1. ordered Rh2NiAl0.5In2.5 (space group I4/mmm, #139): MACE-MPA-0 (machine-learned potential) bulk modulus 139 GPa
2. AgAlCu2 (space group Pmm2, #25): DFT-HSE06 calculated band gap 0.00 eV
3. alpha-mercury(II) sulfide, +0.8% biaxial strain in the (11-20) plane: PBEsol+D3 calculated band gap 0.52 eV; vs experiment: unstrained HgS (P3121): band gap = 2.1 eV (red form)
4. BeCdSeTe (space group Pmm2): optPBE-vdW (remark: without LO-TO splitting) highest zone-center phonon frequency 444 cm-1